1. Cr4IrRh3 in No. 139: r²SCAN (remark: doubtful: the cell and its end members may not have kept one structure) ΔH_mix relative to CrRh (P4/mmm) and CrIr (P4/mmm) -4.955 meV per atom